DFT results

| Compound | Method | Remark | Result |
|---|---|---|---|
| amorphous 51.1ZrO2·11.1Y2O3·21.1SiO2·16.7HfO2 | r2SCAN with HSE06's shift | a learned potential made the glass | calculated Tauc gap 5.32 eV; refractive index at a wavelength of 633 nm 2.023 |
| amorphous Al0.62Si0.38O1.188N0.335 | r2SCAN with HSE06's shift | a learned potential made the glass | calculated Tauc gap 5.24 eV; refractive index at a wavelength of 633 nm 1.710 |
| amorphous 46ZrO2·27HfO2·27TiO2 | r2SCAN with HSE06's shift | a learned potential made the glass | calculated Tauc gap 4.54 eV; refractive index at a wavelength of 633 nm 2.201 |
| amorphous Ge24As38Te38 | r2SCAN with HSE06's shift | a learned potential made the glass; this method failed a lab check: Tauc gap, between like materials | calculated Tauc gap 0.695 eV |